Q: What does r²SCAN+rVV10 give for the etch step *AlBr2 + HBr(g) → *AlBr2-Br + H (on 1 Br) (HBr splitting its H-Br bond; once the site has reacted with 2 HBr) on bare a-Al$_{2}$O$_{3}$ (one Al whose initial neighbour distances are O 1.70, O 1.78, O 1.83, Br 2.29 Å, in a 1.11 nm² cell) (remark: one patch of a glass that a learned potential made; the path only exchanges a proton, and ends with the molecule whole; the reference surface relaxed to a lower form; the site starts with other ligands than the equation's; so low a frequency is only rough)?
A: The ν$_{imag}$(TS) (lower bound) is 17 cm^-1.